Calculated properties

Q: What does r2SCAN molecular dynamics give for the recoil ejection of Ti from the surface of unterminated rutile TiO2(110) (single trajectory, Ti bonded to 5 O atoms of the slab and 1.44 Å lower than the highest atom, given 27.24 eV of kinetic energy along the outward normal, 1.15 nm² supercell, T = 0 K)?
A: The titanium height increase Δh at 5.21 fs is 0.54 Å, the titanium height increase Δh at 10.64 fs is 1.08 Å, the titanium height increase Δh at 15.49 fs is 1.52 Å, the titanium height increase Δh at 22.06 fs is 2.06 Å, the titanium height increase Δh at 28.35 fs is 2.50 Å and the titanium height increase Δh at 36.95 fs is 3.03 Å.